Crystal & System & Theory & Remark & in-plane biaxial strain of the CuBiP$_{2}$Se$_{6}$ layer [%] & Absolute electrostatic potential step across an isolated CuBiP$_{2}$Se$_{6}$ layer on this lattice [V] & in-plane biaxial strain of the HfSe$_{2}$ layer [%] \\
\hline
HfSe$_{2}$ monolayer on a polar CuBiP$_{2}$Se$_{6}$ monolayer & √3×√3 on 1×1 cells, rotated by 30°, the polar layer strained to fit & r²SCAN+rVV10 & not checked against measurements & -1 & 0.299 & 0.00 \\